Relaxed structures from a DFT study of Te on Ge's site at the perfect screw dislocation in Ge (Fd-3m)

They can include metastable forms and reference structures, such as a clean host or a free molecule. Learned potentials proposed many of the starting structures, and made any amorphous part.

The defect in the dipole's cell (Ge575Te, charge +1, net moment 1 μB), relaxed in r2SCAN:
576
Lattice="21.2816 -19.7002 2.0054 20.7081 19.7002 -2.014 0 0 16.0607" pbc="T T T"
Ge 30.171 10.253 -0.999
Ge 27.837 9.48 -0.772
Ge 13.866 6.904 -0.665
Ge 13.871 9.364 -0.733
Ge 25.521 6.194 -0.558
Ge 16.189 10.204 -0.586
Ge 23.175 10.287 -0.565
Ge 16.19 12.665 -0.551
Ge 25.487 13.593 -0.606
Ge 18.553 6.137 -0.49
Ge 20.867 6.983 -0.478
Ge 20.858 9.442 -0.523
Ge 23.168 12.748 -0.513
Ge 18.504 13.507 -0.472
Ge 18.585 3.68 -0.344
Ge 18.481 15.965 -0.334
Ge 20.786 16.823 -0.311
Ge 20.719 19.278 -0.052
Ge 14.188 -0.476 0.047
Ge 16.445 0.377 -0.036
Ge 34.062 0.415 -0.033
Ge 40.815 0.407 0.004
Ge 5.84 0.472 0.086
Ge 25.744 -3.662 0.407
Ge 14.114 -2.939 0.373
Ge 5.715 2.92 0.374
Ge 36.1 3.645 0.414
Ge 28.066 -2.817 0.564
Ge 29.97 0.667 0.571
Ge 33.767 2.831 0.573
Ge 8.048 3.669 0.629
Ge 11.825 -6.295 0.75
Ge 11.835 -3.876 0.669
Ge 8.046 6.148 0.731
Ge 30.461 -6.97 0.868
Ge 31.345 6.978 0.89
Ge 10.361 9.417 1.005
Ge 31.357 9.44 0.958
Ge 9.471 -6.985 1.088
Ge 10.361 6.949 1.087
Ge 32.781 -6.177 1.219
Ge 28.988 6.303 1.231
Ge 12.698 10.188 1.229
Ge 28.965 3.886 1.334
Ge 26.673 10.296 1.285
Ge 26.673 12.763 1.348
Ge 32.793 -3.694 1.351
Ge 7.065 -2.774 1.44
Ge 12.753 2.796 1.402
Ge 15.053 6.101 1.39
Ge 17.365 9.399 1.438
Ge 24.349 9.473 1.425
Ge 15.019 13.476 1.448
Ge 15.071 3.641 1.545
Ge 22.039 6.169 1.537
Ge 17.371 6.94 1.49
Ge 24.353 7.014 1.458
Ge 19.681 10.242 1.483
Ge 19.673 12.699 1.528
Ge 21.985 13.546 1.519
Ge 4.75 -3.639 1.564
Ge 35.127 -2.941 1.599
Ge 26.693 2.924 1.603
Ge 10.754 -0.568 1.674
Ge 19.757 2.857 1.699
Ge 22.062 3.709 1.676
Ge 21.954 16.003 1.664
Ge 26.619 0.457 1.928
Ge 17.536 -0.455 2.032
Ge 35.06 -0.502 1.988
Ge 24.362 -0.399 2
Ge 2.293 0.44 1.989
Ge 12.971 0.369 1.962
Ge 19.835 0.403 1.976
Ge 37.358 0.382 2.016
Ge 6.975 -0.341 2.116
Ge 20.043 -16.838 2.279
Ge 22.349 -15.983 2.299
Ge 22.231 -3.7 2.301
Ge 17.593 -2.911 2.275
Ge 24.536 -2.844 2.346
Ge 22.321 -13.525 2.435
Ge 19.953 -7 2.439
Ge 22.267 -6.157 2.448
Ge 15.286 -3.755 2.382
Ge 37.27 2.83 2.372
Ge 4.545 3.74 2.388
Ge 17.665 -12.758 2.482
Ge 24.636 -12.685 2.51
Ge 17.649 -10.298 2.531
Ge 24.633 -10.225 2.543
Ge 19.968 -9.459 2.485
Ge 15.3 -6.212 2.524
Ge 15.343 -13.589 2.579
Ge 26.952 -6.923 2.618
Ge 10.625 -2.892 2.615
Ge 12.984 -9.494 2.74
Ge 26.95 -9.382 2.683
Ge 12.987 -7.044 2.744
Ge 29.303 -3.653 2.694
Ge 32.538 3.67 2.71
Ge 29.29 -6.129 2.812
Ge 9.2 3.005 2.763
Ge 32.541 6.136 2.822
Ge 9.104 0.596 3.048
Ge 30.172 10.272 3.024
Ge 30.043 0.648 3.135
Ge 33.987 -7.058 3.229
Ge 8.298 -6.128 3.166
Ge 11.55 6.109 3.166
Ge 8.315 -3.654 3.285
Ge 30.18 3.065 3.273
Ge 11.553 3.639 3.313
Ge 27.828 7.047 3.295
Ge 13.872 9.381 3.284
Ge 27.836 9.5 3.277
Ge 31.609 -2.882 3.354
Ge 13.876 6.92 3.355
Ge 16.193 10.207 3.43
Ge 23.171 10.279 3.448
Ge 25.483 13.579 3.398
Ge 18.545 6.13 3.523
Ge 25.514 6.208 3.467
Ge 20.861 6.976 3.534
Ge 20.854 9.435 3.49
Ge 16.19 12.665 3.464
Ge 23.166 12.738 3.499
Ge 18.503 13.51 3.545
Ge 36.294 -3.767 3.603
Ge 3.548 -2.837 3.633
Ge 16.261 2.817 3.615
Ge 25.524 3.75 3.6
Ge 38.599 -2.914 3.7
Ge 23.222 2.896 3.71
Ge 18.573 3.67 3.668
Ge 18.482 15.969 3.685
Ge 20.785 16.825 3.71
Ge 27.911 -0.345 3.915
Ge 38.566 -0.458 3.965
Ge 3.381 -0.393 3.986
Ge 20.986 -0.422 4.017
Ge 16.307 0.371 3.986
Ge 23.262 0.442 3.987
Ge 40.858 0.404 4.004
Ge 20.713 19.278 3.997
Ge 13.988 -0.49 4.098
Ge 33.968 0.387 4.057
Ge 5.639 0.458 4.066
Ge 23.523 -16.808 4.279
Ge 18.874 -16.023 4.326
Ge 18.758 -3.732 4.301
Ge 21.062 -2.877 4.275
Ge 31.762 -0.574 4.342
Ge 18.787 -6.19 4.44
Ge 25.732 -3.646 4.421
Ge 14.112 -2.938 4.388
Ge 5.712 2.92 4.391
Ge 36.077 3.653 4.442
Ge 18.837 -13.563 4.468
Ge 25.807 -13.504 4.52
Ge 21.153 -12.719 4.454
Ge 21.14 -10.259 4.495
Ge 23.459 -9.418 4.536
Ge 16.473 -7.027 4.519
Ge 23.448 -6.957 4.482
Ge 28.048 -2.784 4.543
Ge 14.168 -12.778 4.636
Ge 16.48 -9.486 4.556
Ge 25.767 -6.113 4.579
Ge 11.779 -3.686 4.645
Ge 33.758 2.816 4.6
Ge 28.128 -12.69 4.693
Ge 14.164 -10.324 4.699
Ge 28.128 -10.233 4.706
Ge 7.991 3.856 4.684
Ge 11.78 -6.164 4.751
Ge 8 6.275 4.761
Ge 30.466 -6.993 4.884
Ge 31.348 6.968 4.9
Ge 30.458 -9.454 4.959
Ge 10.365 9.418 5.019
Ge 31.354 9.432 4.97
Ge 9.465 -6.962 5.114
Ge 10.356 6.96 5.095
Ge 32.821 -6.302 5.215
Ge 32.835 -3.879 5.285
Ge 29.021 6.2 5.257
Ge 12.701 10.183 5.262
Ge 26.654 10.325 5.308
Ge 7.075 -2.816 5.422
Ge 29.007 3.739 5.369
Ge 15.05 6.088 5.409
Ge 24.341 9.476 5.444
Ge 26.655 12.778 5.372
Ge 12.764 2.759 5.451
Ge 17.37 6.934 5.508
Ge 24.341 7.018 5.479
Ge 17.365 9.395 5.455
Ge 19.683 10.239 5.499
Ge 19.677 12.7 5.542
Ge 15.02 13.475 5.465
Ge 21.993 13.548 5.533
Ge 4.756 -3.661 5.566
Ge 35.112 -2.94 5.604
Ge 26.692 2.932 5.613
Ge 15.08 3.621 5.569
Ge 22.029 6.174 5.554
Ge 9.072 0.55 5.689
Ge 19.747 2.859 5.714
Ge 22.051 3.716 5.693
Ge 21.965 16.008 5.678
Ge 26.76 0.479 5.907
Ge 17.529 -0.457 6.001
Ge 35.187 -0.479 5.957
Ge 6.856 -0.388 5.981
Ge 24.461 -0.389 6.006
Ge 19.809 0.404 5.97
Ge 37.447 0.377 6.02
Ge 12.854 0.325 6.128
Ge 2.3 0.436 6.061
Ge 20.053 -16.843 6.292
Ge 22.357 -15.993 6.311
Ge 22.235 -3.692 6.319
Ge 17.584 -2.911 6.283
Ge 22.328 -13.534 6.449
Ge 15.28 -3.759 6.402
Ge 24.542 -2.836 6.368
Ge 37.283 2.821 6.373
Ge 4.542 3.738 6.402
Ge 17.661 -12.752 6.5
Ge 24.643 -12.694 6.526
Ge 17.651 -10.293 6.549
Ge 19.968 -9.454 6.504
Ge 19.956 -6.995 6.458
Ge 15.3 -6.216 6.532
Ge 22.27 -6.151 6.465
Ge 15.342 -13.587 6.605
Ge 24.63 -10.236 6.558
Ge 26.944 -6.959 6.623
Ge 9.202 2.873 6.63
Ge 12.978 -9.49 6.725
Ge 26.956 -9.424 6.69
Ge 12.978 -7.031 6.708
Ge 29.263 -3.679 6.665
Ge 32.503 3.649 6.724
Ge 29.269 -6.148 6.813
Ge 10.627 -3.02 6.78
Ge 32.523 6.122 6.839
Ge 31.716 -0.626 6.958
Ge 30.169 10.26 7.036
Ge 10.725 -0.611 7.064
Ge 8.277 -6.123 7.193
Ge 31.615 -3.042 7.202
Ge 11.529 6.106 7.175
Ge 33.994 -7.071 7.267
Ge 8.276 -3.654 7.335
Ge 11.512 3.633 7.297
Ge 27.822 7.052 7.269
Ge 13.873 9.359 7.301
Ge 27.832 9.498 7.269
Ge 30.179 2.916 7.355
Ge 13.867 6.901 7.369
Ge 16.19 10.202 7.446
Ge 25.487 13.593 7.43
Ge 18.553 6.138 7.544
Ge 25.514 6.204 7.476
Ge 20.857 9.442 7.51
Ge 23.174 10.287 7.469
Ge 16.191 12.662 7.478
Ge 23.168 12.748 7.52
Ge 36.292 -3.767 7.598
Ge 3.569 -2.841 7.641
Ge 16.28 2.825 7.645
Ge 25.524 3.748 7.617
Ge 20.867 6.983 7.556
Ge 18.505 13.505 7.559
Ge 38.593 -2.915 7.718
Ge 23.219 2.896 7.718
Ge 18.585 3.681 7.691
Ge 18.482 15.963 7.695
Ge 20.786 16.821 7.721
Ge 33.84 0.321 7.902
Ge 38.548 -0.463 8.004
Ge 3.525 -0.393 8.013
Ge 20.963 -0.422 8.014
Ge 27.803 -0.396 8.001
Ge 16.447 0.38 7.999
Ge 23.256 0.439 7.963
Ge 40.824 0.405 8.035
Ge 20.72 19.277 7.98
Ge 14.189 -0.474 8.081
Ge 5.842 0.471 8.118
Ge 30.005 0.584 8.202
Ge 23.518 -16.807 8.306
Ge 18.878 -16.02 8.335
Ge 18.751 -3.727 8.314
Ge 21.056 -2.876 8.288
Ge 25.733 -3.671 8.43
Ge 14.115 -2.937 8.405
Ge 5.716 2.919 8.406
Ge 36.07 3.625 8.436
Ge 18.841 -13.563 8.478
Ge 25.809 -13.505 8.545
Ge 21.155 -12.721 8.465
Ge 21.141 -10.263 8.508
Ge 23.458 -9.424 8.549
Ge 16.464 -7.029 8.537
Ge 23.445 -6.965 8.496
Ge 18.779 -6.186 8.455
Ge 16.473 -9.488 8.572
Ge 25.764 -6.132 8.586
Ge 28.047 -2.823 8.558
Ge 33.755 2.758 8.565
Ge 14.148 -12.769 8.652
Ge 14.146 -10.302 8.711
Ge 11.836 -3.874 8.701
Ge 8.048 3.668 8.66
Ge 28.122 -12.673 8.76
Ge 28.123 -10.221 8.751
Ge 11.826 -6.293 8.781
Ge 8.046 6.147 8.762
Ge 30.461 -6.992 8.887
Ge 31.347 6.976 8.917
Ge 30.46 -9.455 8.973
Ge 10.359 9.415 9.036
Ge 31.357 9.437 8.988
Ge 9.472 -6.98 9.12
Ge 10.36 6.948 9.119
Ge 32.794 -6.24 9.217
Ge 32.814 -3.788 9.266
Ge 28.985 3.866 9.331
Ge 28.994 6.286 9.251
Ge 12.696 10.186 9.265
Ge 26.674 10.297 9.328
Ge 12.752 2.798 9.435
Ge 15.051 6.105 9.427
Ge 26.674 12.763 9.386
Ge 7.065 -2.774 9.473
Ge 17.37 6.942 9.523
Ge 24.353 7.016 9.496
Ge 17.363 9.401 9.472
Ge 24.348 9.475 9.46
Ge 19.679 10.243 9.517
Ge 15.015 13.477 9.475
Ge 4.75 -3.64 9.598
Ge 35.11 -2.952 9.605
Ge 26.706 2.923 9.617
Ge 15.07 3.644 9.581
Ge 22.039 6.17 9.573
Ge 19.671 12.701 9.561
Ge 21.983 13.546 9.552
Ge 10.754 -0.567 9.706
Ge 19.759 2.857 9.735
Ge 22.064 3.71 9.714
Ge 21.952 16.003 9.697
Ge 35.01 -0.5 9.906
Ge 26.621 0.459 9.935
Ge 24.365 -0.398 10.022
Ge 2.294 0.439 10.023
Ge 12.971 0.37 9.995
Ge 19.836 0.404 10.019
Ge 37.323 0.371 10.012
Ge 17.537 -0.454 10.07
Ge 6.976 -0.34 10.149
Ge 20.043 -16.841 10.31
Ge 22.348 -15.985 10.331
Ge 22.231 -3.701 10.331
Ge 17.593 -2.911 10.309
Ge 15.286 -3.755 10.415
Ge 24.535 -2.844 10.37
Ge 37.256 2.819 10.389
Ge 4.546 3.74 10.419
Ge 22.32 -13.528 10.466
Ge 17.656 -12.765 10.51
Ge 24.634 -12.689 10.541
Ge 19.965 -9.462 10.515
Ge 19.952 -7.002 10.469
Ge 22.266 -6.158 10.477
Ge 15.334 -13.606 10.605
Ge 17.646 -10.304 10.561
Ge 24.629 -10.23 10.573
Ge 26.945 -6.937 10.641
Ge 15.3 -6.212 10.556
Ge 10.625 -2.892 10.647
Ge 26.946 -9.392 10.711
Ge 29.287 -3.684 10.677
Ge 32.544 3.647 10.693
Ge 12.984 -9.495 10.771
Ge 12.988 -7.044 10.775
Ge 29.281 -6.149 10.824
Ge 30.076 0.6 10.784
Ge 9.2 3.006 10.794
Ge 32.544 6.115 10.841
Ge 9.104 0.597 11.081
Ge 30.174 10.266 11.055
Ge 8.298 -6.127 11.2
Ge 31.627 -2.994 11.232
Ge 30.205 2.985 11.235
Ge 11.549 6.113 11.199
Ge 33.984 -7.061 11.255
Ge 8.315 -3.653 11.318
Ge 11.552 3.642 11.345
Ge 27.845 7.017 11.327
Ge 13.866 9.394 11.324
Ge 27.845 9.479 11.311
Ge 13.872 6.929 11.392
Ge 25.482 13.581 11.432
Ge 25.523 6.2 11.497
Ge 20.854 9.436 11.522
Ge 16.19 10.212 11.463
Ge 23.17 10.279 11.482
Ge 16.184 12.671 11.495
Ge 23.165 12.739 11.531
Ge 36.286 -3.763 11.612
Ge 16.262 2.817 11.648
Ge 25.543 3.742 11.623
Ge 18.545 6.13 11.556
Ge 20.86 6.977 11.567
Ge 18.498 13.514 11.576
Ge 38.593 -2.914 11.725
Ge 3.546 -2.836 11.666
Ge 23.238 2.893 11.741
Ge 18.574 3.671 11.701
Ge 18.474 15.974 11.714
Ge 20.779 16.827 11.74
Ge 31.768 -0.669 11.892
Ge 27.996 -0.338 11.862
Ge 38.539 -0.457 11.97
Ge 3.381 -0.393 12.019
Ge 16.306 0.371 12.021
Ge 23.292 0.439 12.025
Ge 33.955 0.37 12.023
Ge 40.84 0.403 12.027
Ge 20.699 19.28 12.023
Ge 13.987 -0.491 12.13
Ge 21.007 -0.422 12.055
Ge 5.638 0.459 12.099
Ge 23.523 -16.808 12.31
Ge 18.763 -3.733 12.333
Ge 21.069 -2.877 12.308
Ge 18.862 -16.028 12.352
Ge 25.745 -3.642 12.439
Ge 14.112 -2.939 12.419
Ge 5.713 2.922 12.423
Ge 18.832 -13.567 12.496
Ge 21.15 -12.721 12.484
Ge 21.139 -10.26 12.525
Ge 23.452 -6.955 12.511
Ge 18.789 -6.19 12.471
Ge 28.066 -2.772 12.529
Ge 36.062 3.638 12.464
Ge 25.808 -13.503 12.551
Ge 16.479 -9.489 12.585
Ge 23.46 -9.418 12.565
Ge 16.474 -7.029 12.55
Ge 25.774 -6.11 12.602
Ge 33.736 2.796 12.606
Ge 14.164 -12.785 12.661
Ge 28.129 -12.688 12.724
Ge 14.164 -10.33 12.727
Ge 28.128 -10.23 12.736
Ge 11.779 -3.688 12.677
Ge 7.992 3.859 12.716
Ge 11.78 -6.167 12.782
Ge 8.001 6.279 12.792
Ge 30.462 -6.985 12.907
Ge 31.356 6.949 12.921
Ge 30.458 -9.448 12.989
Ge 31.356 9.418 12.999
Ge 9.466 -6.967 13.146
Ge 10.356 6.968 13.127
Ge 10.363 9.429 13.051
Ge 32.814 -6.282 13.242
Ge 32.831 -3.845 13.263
Ge 29.047 6.136 13.28
Ge 12.691 10.214 13.302
Ge 26.658 10.316 13.334
Ge 29.051 3.646 13.383
Ge 15.05 6.089 13.439
Ge 26.657 12.772 13.401
Ge 7.074 -2.816 13.453
Ge 12.762 2.759 13.481
Ge 17.369 6.935 13.538
Ge 24.347 7.011 13.508
Ge 17.364 9.398 13.485
Ge 24.344 9.471 13.473
Ge 19.682 10.242 13.529
Ge 15.016 13.482 13.5
Ge 4.756 -3.66 13.598
Ge 35.115 -2.947 13.628
Ge 26.713 2.918 13.638
Ge 15.078 3.622 13.599
Ge 22.033 6.171 13.583
Ge 19.675 12.702 13.571
Ge 21.991 13.55 13.563
Ge 9.071 0.55 13.721
Ge 19.753 2.858 13.743
Ge 22.059 3.713 13.72
Ge 21.962 16.011 13.707
Ge 35.173 -0.483 13.944
Ge 26.864 0.471 13.912
Ge 17.535 -0.459 14.03
Ge 6.856 -0.388 14.012
Ge 24.533 -0.39 14.033
Ge 19.817 0.402 14
Ge 37.438 0.38 14.04
Ge 2.291 0.438 14.089
Ge 12.851 0.324 14.158
Ge 20.048 -16.843 14.318
Ge 22.354 -15.993 14.34
Ge 22.249 -3.69 14.349
Ge 17.586 -2.913 14.313
Ge 15.281 -3.761 14.432
Ge 24.564 -2.837 14.395
Ge 37.28 2.825 14.396
Ge 4.542 3.741 14.432
Ge 22.328 -13.533 14.478
Ge 17.656 -12.758 14.529
Ge 19.968 -9.455 14.534
Ge 19.959 -6.995 14.488
Ge 22.276 -6.149 14.495
Ge 15.335 -13.598 14.632
Ge 24.643 -12.69 14.556
Ge 17.648 -10.297 14.578
Ge 24.633 -10.231 14.588
Ge 15.299 -6.219 14.561
Ge 26.96 -9.417 14.72
Ge 12.977 -7.036 14.739
Ge 26.946 -6.949 14.654
Ge 29.227 -3.658 14.687
Ge 9.202 2.874 14.661
Ge 12.978 -9.497 14.754
Ge 29.275 -6.137 14.844
Ge 10.626 -3.021 14.809
Ge 32.508 3.636 14.758
Ge 32.521 6.117 14.873
Ge 10.723 -0.612 15.094
Te 31.712 -0.485 15.053
Ge 8.277 -6.125 15.223
Ge 31.608 -3.14 15.25
Ge 11.529 6.108 15.204
Ge 33.975 -7.025 15.314
Ge 11.512 3.634 15.327
Ge 27.834 7.026 15.283
Ge 8.276 -3.656 15.364
Ge 30.193 2.908 15.459
Ge 36.284 -3.76 15.636
Ge 25.536 3.736 15.643
Ge 3.567 -2.838 15.67
Ge 16.281 2.822 15.671
Ge 23.227 2.891 15.745
Ge 38.589 -2.91 15.751
Ge 38.533 -0.458 16.036
Ge 3.521 -0.391 16.04
Ge 20.983 -0.423 16.037
Ge 23.287 0.434 15.982
Ge 27.848 -0.392 16.078
Ge 23.517 -16.804 16.335
Ge 18.755 -3.727 16.343
Ge 21.063 -2.876 16.316
Ge 18.877 -16.019 16.363
Ge 18.841 -13.561 16.507
Ge 21.155 -12.719 16.494
Ge 21.143 -10.261 16.538
Ge 23.45 -6.96 16.528
Ge 18.78 -6.186 16.484
Ge 25.81 -13.501 16.576
Ge 16.473 -9.489 16.602
Ge 23.461 -9.42 16.579
Ge 16.464 -7.03 16.566
Ge 25.771 -6.124 16.622
Ge 14.149 -12.775 16.682
Ge 14.144 -10.305 16.741
Ge 28.124 -12.665 16.791
Ge 28.125 -10.211 16.783
Ge 30.463 -9.439 17.007
